First-principles data

crystal; system; theory; remark; result
O overlayer of adatoms on Al-terminated Al3Ti(110); slab area 1.4 × 10⁻¹⁴ cm² per cell; RPBE//rev-vdW-DF2; "not checked against measurements; lies above a mixture of thinner and denser layers in rev-vdW-DF2"; "average formation energy per adsorbate at a coverage of 2.1 nm⁻², relative to gas-phase O2 -3.78 eV; average formation energy per adsorbate at a coverage of 4.3 nm⁻², relative to gas-phase O2 -3.70 eV; average formation energy per adsorbate at a coverage of 6.4 nm⁻², relative to gas-phase O2 -3.68 eV"
non-crystalline MgAl2O4; reaction Al-O + H2O → Al-OH + H-O of one molecule with one Al-O bond, attack on Al bonded to 4 O, cleaving one typical 1.78 Å bond to O that links 3 Al, at 112° and 117° to that bond; r²SCAN+rVV10; "a learned potential made the glass; other bonds change too; rough, as the saddle's unstable mode wasn't resolved; the attacked bond doesn't fully break; a higher saddle may lie on the way"; ZPE(TS) − ZPE(free gas) − ZPE(empty glass) 0.09 eV